Rb2CaSe2 in Ibam was studied in r2SCAN+rVV10 shifted to the HSE06 gap, where its lowest photon energy with direct absorption coefficient α<sub>dir</sub> ≥ 1 μm⁻¹ equals 3.62 eV, its calculated onset–gap separation (E<sub>onset</sub> − E<sub>gap</sub>) equals 0.52 eV, its lowest photon energy with direct absorption coefficient α<sub>dir</sub> ≥ 10 μm⁻¹ equals 4.25 eV, its direct-transition absorption coefficient α(589 nm) equals 0.00 per μm and its ideal PCE at 0.5 μm absorber thickness (direct transitions only) equals 0.7 %. Co2 F5 Na1 in Cmcm, no. 63 was studied in r2SCAN+U shifted to the HSE06 gap, where its lowest photon energy with direct absorption coefficient α<sub>dir</sub> ≥ 1 μm⁻¹ equals 5.09 eV, its calculated onset–gap separation (E<sub>onset</sub> − E<sub>gap</sub>) equals 0.04 eV, its lowest photon energy with direct absorption coefficient α<sub>dir</sub> ≥ 10 μm⁻¹ equals 7.05 eV, its direct-transition absorption coefficient α(589 nm) equals 0.00 per μm and its ideal PCE at 0.5 μm absorber thickness (direct transitions only) equals 0.0 %. Cs1 F6 Tl1 Zn1 in Imma, no. 74 was studied in r2SCAN shifted to the HSE06 gap, where its lowest photon energy with direct absorption coefficient α<sub>dir</sub> ≥ 1 μm⁻¹ equals 4.44 eV, its calculated onset–gap separation (E<sub>onset</sub> − E<sub>gap</sub>) equals 0.76 eV, its lowest photon energy with direct absorption coefficient α<sub>dir</sub> ≥ 10 μm⁻¹ equals 5.38 eV, its direct-transition absorption coefficient α(589 nm) equals 0.00 per μm and its ideal PCE at 0.5 μm absorber thickness (direct transitions only) equals 0.0 %. C2H5N5 in P21/c was studied in r2SCAN+rVV10 shifted to the HSE06 gap, where its lowest photon energy with direct absorption coefficient α<sub>dir</sub> ≥ 1 μm⁻¹ equals 5.46 eV, its calculated onset–gap separation (E<sub>onset</sub> − E<sub>gap</sub>) equals 0.24 eV, its lowest photon energy with direct absorption coefficient α<sub>dir</sub> ≥ 10 μm⁻¹ equals 5.69 eV, its direct-transition absorption coefficient α(589 nm) equals 0.00 per μm and its ideal PCE at 0.5 μm absorber thickness (direct transitions only) equals 0.0 %. silver tetrachlorogallate in P-42c, no. 112 was studied in r2SCAN+rVV10 shifted to the HSE06 gap, where its lowest photon energy with direct absorption coefficient α<sub>dir</sub> ≥ 1 μm⁻¹ equals 4.70 eV, its calculated onset–gap separation (E<sub>onset</sub> − E<sub>gap</sub>) equals 0.05 eV, its lowest photon energy with direct absorption coefficient α<sub>dir</sub> ≥ 10 μm⁻¹ equals 5.69 eV, its direct-transition absorption coefficient α(589 nm) equals 0.00 per μm and its ideal PCE at 0.5 μm absorber thickness (direct transitions only) equals 0.0 %. Cl6 Mg1 Sr1 Tl2 in R-3, no. 148 was studied in r2SCAN+rVV10 shifted to the HSE06 gap, where its lowest photon energy with direct absorption coefficient α<sub>dir</sub> ≥ 1 μm⁻¹ equals 5.28 eV, its calculated onset–gap separation (E<sub>onset</sub> − E<sub>gap</sub>) equals 0.02 eV, its lowest photon energy with direct absorption coefficient α<sub>dir</sub> ≥ 10 μm⁻¹ equals 5.39 eV, its direct-transition absorption coefficient α(589 nm) equals 0.00 per μm and its ideal PCE at 0.5 μm absorber thickness (direct transitions only) equals 0.0 %. Cl2 O2 Sr3 in C2/m, no. 12 was studied in r2SCAN+rVV10 shifted to the HSE06 gap, where its lowest photon energy with direct absorption coefficient α<sub>dir</sub> ≥ 1 μm⁻¹ equals 4.78 eV, its calculated onset–gap separation (E<sub>onset</sub> − E<sub>gap</sub>) equals 0.47 eV, its lowest photon energy with direct absorption coefficient α<sub>dir</sub> ≥ 10 μm⁻¹ equals 5.72 eV, its direct-transition absorption coefficient α(589 nm) equals 0.00 per μm and its ideal PCE at 0.5 μm absorber thickness (direct transitions only) equals 0.0 %. Ce1 O6 Pt1 Sr2 in C2/m, no. 12 was studied in r2SCAN shifted to the HSE06 gap, where its lowest photon energy with direct absorption coefficient α<sub>dir</sub> ≥ 1 μm⁻¹ equals 3.53 eV, its calculated onset–gap separation (E<sub>onset</sub> − E<sub>gap</sub>) equals 0.35 eV, its lowest photon energy with direct absorption coefficient α<sub>dir</sub> ≥ 10 μm⁻¹ equals 3.64 eV, its direct-transition absorption coefficient α(589 nm) equals 0.00 per μm and its ideal PCE at 0.5 μm absorber thickness (direct transitions only) equals 1.4 %. C12H34Cl6O14Tb2 in P-1 was studied in r2SCAN+rVV10 shifted to the HSE06 gap (remark: 4f levels left out), where its lowest photon energy with direct absorption coefficient α<sub>dir</sub> ≥ 1 μm⁻¹ equals 7.04 eV, its calculated onset–gap separation (E<sub>onset</sub> − E<sub>gap</sub>) equals 0.10 eV, its lowest photon energy with direct absorption coefficient α<sub>dir</sub> ≥ 10 μm⁻¹ equals 7.35 eV, its direct-transition absorption coefficient α(589 nm) equals 0.00 per μm and its ideal PCE at 0.5 μm absorber thickness (direct transitions only) equals 0.0 %. Cl8 Cs3 K1 Rb4 in R-3m, no. 166 was studied in r2SCAN+rVV10 shifted to the HSE06 gap, where its lowest photon energy with direct absorption coefficient α<sub>dir</sub> ≥ 1 μm⁻¹ equals 6.29 eV, its calculated onset–gap separation (E<sub>onset</sub> − E<sub>gap</sub>) equals 0.03 eV, its lowest photon energy with direct absorption coefficient α<sub>dir</sub> ≥ 10 μm⁻¹ equals 7.00 eV, its direct-transition absorption coefficient α(589 nm) equals 0.00 per μm and its ideal PCE at 0.5 μm absorber thickness (direct transitions only) equals 0.0 %. Within r2SCAN shifted to the HSE06 gap, Ca3Ga2Sn2SiO12 in I41/acd is found to have a lowest photon energy with direct absorption coefficient α<sub>dir</sub> ≥ 1 μm⁻¹ of 5.13 eV, a calculated onset–gap separation (E<sub>onset</sub> − E<sub>gap</sub>) of 0.27 eV, a lowest photon energy with direct absorption coefficient α<sub>dir</sub> ≥ 10 μm⁻¹ of 5.85 eV, a direct-transition absorption coefficient α(589 nm) of 0.00 per μm and an ideal PCE at 0.5 μm absorber thickness (direct transitions only) of 0.0 %. Sr4AsCl5 in C2/m was studied in r2SCAN+rVV10 shifted to the HSE06 gap, where its lowest photon energy with direct absorption coefficient α<sub>dir</sub> ≥ 1 μm⁻¹ equals 2.95 eV, its calculated onset–gap separation (E<sub>onset</sub> − E<sub>gap</sub>) equals 0.07 eV, its lowest photon energy with direct absorption coefficient α<sub>dir</sub> ≥ 10 μm⁻¹ equals 3.51 eV, its direct-transition absorption coefficient α(589 nm) equals 0.00 per μm and its ideal PCE at 0.5 μm absorber thickness (direct transitions only) equals 4.8 %.